a mean-field microkinetic model on rev-vdW-DF2 (worse than guessing on published processes) predicts that the MoOF4/Al(CH3)3 thermal ALD process for Mo on Mo(110) (doses: 10 Pa for 2 s then 100 Pa for 10 s, with 5 s purges) (remark: this model missed its lab check; saturation is unsure, as dense layers rebuild the surface; no growth of Mo, with solid C favoured; that may be false, as this functional puts deposition too far uphill; not yet steady) has a net number of Mo atoms deposited per unit area per cycle at 200 °C of 0.00 atoms/nm².